First-principles data

At the r2SCAN+rVV10 level, one triplet O2 molecule in Al2O3 glass (diffusion bottleneck in a single cell, its center 1.27 Å from the closest atom of the guest-free glass, closest contact d(O···O) = 2.14 Å) (remark: not checked against measurements; a learned potential made the glass; bonds of the glass change; the search can miss sites where the gas takes an electron or reacts; for the intact gas, which may also react with the glass; the gas only turns or shifts at the saddle; the gas is partly an ion, which semilocal DFT favours; the barrier is only a lower bound for its path; a lower path may be missing) shows a barrier to permeation (highest point of the easiest path through the glass, relative to the free gas) of 4.76 eV, a barrier to diffusion (highest point of the easiest path through the glass, relative to the lowest site) of 4.35 eV and a zero-point correction to the barrier to permeation of 0.05 eV.

At the rev-vdW-DF2 on r2SCAN+rVV10 geometries level, one He atom in amorphous SnO2 (at one cell's bottleneck, in a ring of 4 Sn and 4 O atoms, centred 1.56 Å from the nearest atom of the undisturbed glass, closest contacts He to O 1.96 Å and He to O 2.04 Å) (remark: not checked against measurements; a learned potential made the glass) shows a barrier to permeation (highest point of the easiest path through the glass, relative to the free gas) of 1.84 eV and a barrier to diffusion (highest point of the easiest path through the glass, relative to the lowest site) of 1.51 eV.

At the r2SCAN+rVV10 level, one H2O molecule in MgAl2O4 glass (at the bottleneck in one periodic cell, closest contact 1.27 Å between H of the gas and O of the glass, opening centred 1.65 Å from the nearest atom of the undisturbed structure) (remark: not checked against measurements; a learned potential made the glass; bonds of the glass change; for the intact gas, which may also react with the glass; the gas reacts beyond the saddle) shows a barrier to permeation (highest point of the easiest path through the glass, relative to the free gas) of 1.96 eV, a barrier to diffusion (highest point of the easiest path through the glass, relative to the lowest site) of 2.48 eV and a zero-point correction to the barrier to permeation of 0.10 eV.

According to rev-vdW-DF2 on r2SCAN+rVV10 geometries, one Kr atom in GeS2 glass (at the bottleneck in one periodic cell, closest contact 3.19 Å between Kr of the gas and S of the glass, opening centred 2.36 Å from the nearest atom of the undisturbed structure) (remark: not checked against measurements; a learned potential made the glass; what the saddle joins is unconfirmed; the barrier is only a lower bound for its path) has a barrier to permeation (highest point of the easiest path through the glass, relative to the free gas) of 0.75 eV and a barrier to diffusion (highest point of the easiest path through the glass, relative to the lowest site) of 0.93 eV.

At the PBE0-D3(BJ) on r2SCAN+rVV10 geometries level, one Cl2 molecule in a-SiO2 with OH:Si = 1:6 (Si36O75H6 cell) (at one cell's bottleneck, in a ring of 10 Si and 10 O atoms, centred 1.65 Å from the nearest atom of the undisturbed glass, closest contact Cl to H 2.58 Å) (remark: not checked against measurements; the glass is a bond-switching model) shows a barrier to permeation (highest point of the easiest path through the glass, relative to the free gas) of 1.36 eV and a barrier to diffusion (highest point of the easiest path through the glass, relative to the lowest site) of 1.94 eV.

At the r2SCAN+rVV10 level, one He atom in amorphous Si44O66 (SiOₓ, x = 1.5) (at one cell's bottleneck, in a ring of 8 Si and 7 O atoms, centred 1.93 Å from the nearest atom of the undisturbed glass, closest contact He to O 2.25 Å) (remark: not checked against measurements; the glass is a bond-switching model) shows a barrier to permeation (highest point of the easiest path through the glass, relative to the free gas) of 0.48 eV, a barrier to diffusion (highest point of the easiest path through the glass, relative to the lowest site) of 0.53 eV and a zero-point correction to the barrier to permeation of 0.05 eV.

According to PBE0-D3(BJ) on r2SCAN+rVV10 geometries, one triplet O2 molecule in CaMgSi2O6 glass (at the bottleneck in one periodic cell, closest contact 2.16 Å between O of the gas and Mg of the glass, opening centred 1.91 Å from the nearest atom of the undisturbed structure) (remark: not checked against measurements; a learned potential made the glass; bonds of the glass change; the search can miss sites where the gas takes an electron or reacts; what the saddle joins is unconfirmed; one of the path's saddles is unconfirmed, so the barrier may be too low; the top is approximate, as no saddle converged) has a barrier to permeation (highest point of the easiest path through the glass, relative to the free gas) of 1.81 eV and a barrier to diffusion (highest point of the easiest path through the glass, relative to the lowest site) of 1.66 eV.

According to r2SCAN+rVV10, one Ar atom in amorphous Hf2Si2O5N2 (at one cell's bottleneck, in a ring of 2 Hf, 4 Si, 2 N and 4 O atoms, centred 1.83 Å from the nearest atom of the undisturbed glass, closest contact Ar to O 2.43 Å) (remark: not checked against measurements; a learned potential made the glass) has a barrier to permeation (highest point of the easiest path through the glass, relative to the free gas) of 2.96 eV, a barrier to diffusion (highest point of the easiest path through the glass, relative to the lowest site) of 2.89 eV and a zero-point correction to the barrier to permeation of 0.04 eV.

At the r2SCAN on r2SCAN+rVV10 geometries level, one CH4 molecule in amorphous TiSi2O6 (at one cell's bottleneck, in a ring of 4 Ti, 4 Si and 8 O atoms, centred 1.79 Å from the nearest atom of the undisturbed glass, closest contact H to O 2.20 Å) (remark: not checked against measurements; a learned potential made the glass; bonds of the glass change) shows a barrier to permeation (highest point of the easiest path through the glass, relative to the free gas) of 2.11 eV and a barrier to diffusion (highest point of the easiest path through the glass, relative to the lowest site) of 2.18 eV.

At the r2SCAN on r2SCAN+rVV10 geometries level, one CO molecule in GeSe2 glass (at the bottleneck in one periodic cell, closest contact 3.06 Å between O of the gas and Se of the glass, opening centred 2.36 Å from the nearest atom of the undisturbed structure) (remark: not checked against measurements; a learned potential made the glass; one of the path's saddles is unconfirmed, so the barrier may be too low) shows a barrier to permeation (highest point of the easiest path through the glass, relative to the free gas) of 0.74 eV and a barrier to diffusion (highest point of the easiest path through the glass, relative to the lowest site) of 0.83 eV.